First-principles data

r2SCAN gives hexagonal Ca₃Rh(CN)₃ (space group P6₃/m) a distance to the next valence band of 0.00 eV.
r2SCAN+rVV10 predicts that cubic Cs₂ThAt₆ (space group Fm3̄m) has a distance to the next valence band of 0.00 eV.